Calculated properties

PbSnBi2 in R3m, #160 (at 6 gigapascals) was studied in LDA, where its DOS near EF (about ±0.2 eV) equals 0.531 states/eV per atom.

AlB2-type magnesium diboride in P6/mmm, #191 was studied in TPSS, where its DOS near EF (about ±0.2 eV) equals 0.232 states/eV per atom and its ⟨vF⟩ equals 8.239 10⁵ m/s.

vanadium pentoxide (V2O5) in I4/mmm, #139 (constrained to the Ta2O5 lattice) was studied in PBE, where its DOS near EF (about ±0.2 eV) equals 0.376 states/eV per atom and its largest atomic spin magnetic moment equals 0.208 μ_B.

L21 VFe2Si (constrained to the MnFe2Si lattice) was studied in SCAN, where its DOS near EF (about ±0.2 eV) equals 0.765 states/eV per atom, its ⟨vF⟩ equals 1.694 10⁵ m/s, its electron spin polarization in an energy window around EF equals 88.23 % and its largest atomic spin magnetic moment equals 0.634 μ_B.

Hf3Zr3C4 in P3m1 was studied in PBEsol, where its DOS near EF (about ±0.2 eV) equals 0.213 states/eV per atom.

ZrTiSe2Te2 in P2/m, #10 (-2.4% equibiaxial strain in (001)) was studied in PBE+D3(BJ), where its DOS near EF (about ±0.2 eV) equals 0.305 states/eV per atom, its strain energy equals 8.757 meV atom⁻¹ and its mean in-plane stress σ∥ (positive = tensile) equals -2.186 GPa.

ScBiFe2O6 in C2/m, #12 was studied in r2SCAN, where its DOS near EF (about ±0.2 eV) equals 0.323 states/eV per atom, its electron spin polarization in an energy window around EF equals -30.39 % and its largest atomic spin magnetic moment equals 2.680 μ_B.

ordered ReSe1.5Te0.5 in P3m1, #156 was studied in LDA, where its DOS near EF (about ±0.2 eV) equals 0.799 states/eV per atom and its largest atomic spin magnetic moment equals 0.000 μ_B.

Within rSCAN, a sheet of FeRhO4 is found to have a DOS near EF (about ±0.2 eV) of 0.400 states/eV per atom, an electron spin polarization in an energy window around EF of -10.33 % and a largest atomic spin magnetic moment of 2.385 μ_B.

Ta3WN4 in Imm2, #44 (+2% (010) biaxial strain, out-of-plane dimension fixed) was studied in LAK, where its DOS near EF (about ±0.2 eV) equals 0.265 states/eV per atom.

Within r2SCAN+rVV10, CuGeSSe in Pmn2_1, #31 is found to have a DOS near EF (about ±0.2 eV) of 0.423 states/eV per atom.

ThCu2Sn2 in P4/nmm, #129 (-2% equibiaxial strain in (001)) was studied in r2SCAN, where its DOS near EF (about ±0.2 eV) equals 0.228 states/eV per atom, its strain energy equals 7.006 meV atom⁻¹ and its mean in-plane stress σ∥ (positive = tensile) equals -2.976 GPa.

LaPt3B in P6/mmm, #191 (-1.6% equibiaxial strain in (0001)) was studied in r2SCAN, where its DOS near EF (about ±0.2 eV) equals 0.382 states/eV per atom and its mean in-plane stress σ∥ (positive = tensile) equals -5.958 GPa.

Within revPBE, Mo2Ga in P6_3/mmc, #194 is found to have a DOS near EF (about ±0.2 eV) of 0.880 states/eV per atom.

Within PBE, Pd3Cu3Sb2 in R-3m, #166 (at 4 gigapascals) is found to have a DOS near EF (about ±0.2 eV) of 0.375 states/eV per atom.

Within PBEsol, KCuI3 in P63/mmc is found to have a DOS near EF (about ±0.2 eV) of 0.656 states/eV per atom.